Calculated properties

With transition-state theory on optB88-vdW//r2SCAN+rVV10, we obtain for the reaction O-H* + MoO2Cl2 → O-MoO2Cl* + HCl on hydroxylated monoclinic ZrO₂ (-111) surface with a bridging OH density of 4.5 nm⁻² (1.33 nm² supercell, gas pressure 10 Pa) (remark: r2SCAN+rVV10 missed its lab check on sticking probabilities; a higher saddle may lie on the way; the saddle covers only part of the step) a log10 k_r (reverse reaction, k_r in s⁻¹) at 250 °C of 5.9 and a log10 of the reactive uptake coefficient at 250 °C of 0.0. With transition-state theory on rev-vdW-DF2//r2SCAN+rVV10, we obtain for the reaction Ta(NMe2)5 → Ta(NMe2)4* + NMe2* (Ta(NMe2)5 = pentakis(dimethylamido)tantalum) at a full inhibitor layer of bis(dimethylamino)dimethylsilane (bound by SiMe2(NMe2)2 → SiC4H12N* + C2H6N*; 1.3 per nm²), less one molecule per cell, on clean (110) surface of tungsten (1.48 nm² supercell, gas pressure 10 Pa) (remark: not checked against measurements; with estimated vibrations) a log10 k_r (reverse reaction, k_r in s⁻¹) at 250 °C of -3.7 and a log10 of the reactive uptake coefficient at 250 °C of -10.5. Calculations on the reaction [C2H3O2]* + MoCl5 → Cl* + [C2H3O2]MoCl4* at a full inhibitor layer of acetic acid (bound by AcOH → C2H3O2* + ½ H2; 7.6 per nm²), less one molecule per cell, on clean (0001) surface of ruthenium (1.57 nm² supercell, gas pressure 10 Pa) with transition-state theory on r2SCAN+rVV10 (remark: not checked against measurements; from a constrained structure, not a true saddle; the top may be a constrained point on the way into the layer; with estimated vibrations) yield a log10 k_r (reverse reaction, k_r in s⁻¹) at 400 °C of 3.9. Calculations on the reaction [CH3O3S]* + MoCl5 → Cl* + [CH3O3S]MoCl4* at a full inhibitor layer of methanesulfonic acid (bound by MeSO3H → CH3SO3* + ½ H2; 5.9 per nm²), less one molecule per cell, on clean (110) surface of molybdenum (1.54 nm² supercell, gas pressure 10 Pa) with transition-state theory on r2SCAN+rVV10 (remark: not checked against measurements; each molecule is taken to wait as the bound ion; from a constrained structure, not a true saddle; the reference layer relaxed to a lower form; the top may be a constrained point on the way into the layer; with estimated vibrations) yield a log10 k_r (reverse reaction, k_r in s⁻¹) at 400 °C of 6.3. Calculations on the reaction N-H* + SiPh(OMe)3 → N-SiPh(OMe)2* + MeOH (SiPh(OMe)3 = trimethoxy(phenyl)silane) on amorphous Si3N4 with 4.3 NH2 and 4.3 NH per nm² (1.16 nm² cell, gas at 10 Pa) with transition-state theory on ωB97M-V//r2SCAN+rVV10 (remark: r2SCAN+rVV10 missed its lab check on sticking probabilities; its edge-sharing tetrahedra may be unusually reactive; one patch of a glass that a learned potential made; the slab has a lower form) yield a log10 k_r (reverse reaction, k_r in s⁻¹) at 250 °C of 2.1 and a log10 of the reactive uptake coefficient at 250 °C of -11.0. With transition-state theory on optB88-vdW//r2SCAN+rVV10, we obtain for the reaction [C6H5S]* + MoCl5 → Cl* + [C6H5S]MoCl4 at a full inhibitor layer of benzenethiol (bound by PhSH + OH* → C6H5S* + H2O; 2.7 per nm²) on OH-terminated amorphous Al₂O₃ (7.2 OH nm⁻²) (1.11 nm² supercell, gas pressure 10 Pa) (remark: not checked against measurements; a higher saddle may lie on the way; a lower path may exist; from a constrained structure, not a true saddle; in the adsorbed product the ligand only bridges to the surface; one patch of a glass that a learned potential made; the slab has a lower form; the top may be a constrained point on the way into the layer; with estimated vibrations) a log10 k_r (reverse reaction, k_r in s⁻¹) at 400 °C of 6.9. With transition-state theory on optB88-vdW//r2SCAN+rVV10, we obtain for the reaction OH* + phenol → OPh* + H2O on OH-terminated amorphous SiO₂ (4.1 OH nm⁻²) (1.45 nm² supercell, gas pressure 10 Pa) (remark: r2SCAN+rVV10 missed its lab check on sticking probabilities; one patch of a glass that a learned potential made; the slab has a lower form) a log10 k_r (reverse reaction, k_r in s⁻¹) at 250 °C of 3.1 and a log10 of the reactive uptake coefficient at 250 °C of -6.8. With transition-state theory on optB88-vdW//r2SCAN+rVV10, we obtain for the reaction [C5H7O2]* + Hf(MeCp)2Me(OMe) → Me* + [C5H7O2]Hf(MeCp)2(OMe)* (Hf(MeCp)2Me(OMe) = methoxo(methyl)bis(methylcyclopentadienyl)hafnium) at a full inhibitor layer of acetylacetone (enol) (bound by Hacac → C5H7O2* + ½ H2; 2.7 per nm²) on clean (111) surface of copper (1.48 nm² supercell, gas pressure 10 Pa) (remark: not checked against measurements; a product has no bond to the surface, and might desorb; from a constrained structure, not a true saddle; the true top may be higher; with estimated vibrations) a log10 k_r (reverse reaction, k_r in s⁻¹) at 250 °C of -5.4. With transition-state theory on ωB97M-V//r2SCAN+rVV10, we obtain for the reaction HfCl4 → HfCl3* + Cl* on bare amorphous HfO₂ substrate (1.19 nm² supercell, gas pressure 10 Pa) (remark: r2SCAN+rVV10 missed its lab check on sticking probabilities; an unconfirmed saddle; one patch of a glass that a learned potential made; other bonds change too; with estimated vibrations) a log10 k_r (reverse reaction, k_r in s⁻¹) at 250 °C of 10.4. With transition-state theory on optB88-vdW//r2SCAN+rVV10, we obtain for the reaction [CH3O]* + Mo(NtBu)2(NMe2)2 → NMe2* + [CH3O]Mo(NtBu)2(NMe2) (Mo(NtBu)2(NMe2)2 = bis(tert-butylimido)bis(dimethylamido)molybdenum) at a full inhibitor layer of trimethoxy(propyl)silane (bound by Si(nPr)(OMe)3 → SiC5H13O2* + CH3O*; 1.7 per nm²) on bare TiN(100) (1.78 nm² cell, gas at 10 Pa) (remark: not checked against measurements; a higher saddle may lie on the way; an unconfirmed saddle; with estimated vibrations) a log10 k_r (reverse reaction, k_r in s⁻¹) at 250 °C of 4.2 and a log10 of the reactive uptake coefficient at 250 °C of -20.5. Calculations on the reaction Mo(C6H6)2 → C12H11Mo* + H* (by C-H scission) on clean (0001) surface of cobalt (0.84 nm² supercell, gas pressure 10 Pa) with transition-state theory on rev-vdW-DF2//r2SCAN+rVV10 (remark: this method missed its lab check on sticking probabilities; a higher saddle may lie on the way; crowded by its periodic images) yield a log10 k_r (reverse reaction, k_r in s⁻¹) at 250 °C of 8.3.